silyl-transfer reaction Al(CH3)2Cl + SiH2Cl2 → Al(SiHCl2)(CH3)2 + HCl in the gas phase by PW6B95-D3(BJ)//ωB97X-D3(BJ) (remark: not checked against measurements) -> reaction enthalpy at 298 K 164.0 kJ/mol
gas-phase reaction MoBr4 + NH3 → MoBr3(NH2) + HBr by CCSD(T)//PBE0-D3(BJ) (remark: not checked against measurements) -> reaction enthalpy at 298 K 52.0 kJ/mol